Simulation summary

Cd3Zn2S3Te2 (Cm) | DFT-PBEsol (remark: without LO-TO splitting) | maximum zone-center phonon frequency (no LO-TO splitting): 304 cm⁻¹
HfAuN (R-3m) | DFT-PBEsol (remark: without LO-TO splitting) | maximum zone-center phonon frequency (no LO-TO splitting): 630 cm⁻¹